DFT results

Compound; Symmetry; experiment; Method; Remark; ΔHf [eV atom⁻¹]
Al2InGaSe2S2; Cm; -; PET-MAD-S 1.6+D3(BJ) (machine-learned potential); -; -0.8
Zn2SiO4-V; Imma; Zn2SiO4 (trigonal, R-3): formation enthalpy = -1642 kJ/mol, or -2.431 eV/atom; HSE; doubtful: it includes the strain energy of another functional's geometry; -2.1
Cs3ClBr2; P-3m1; -; r²SCAN; -; -2.2
RbLiPdF6; P312; -; HSE; -; -2.2